Compound & Space group & Method & Remark & Electron effective mass [m_e] \\
\hline
tetragonal Li5CoSeO2 & P4/mmm & PBEsol & doubtful & 2.32 \\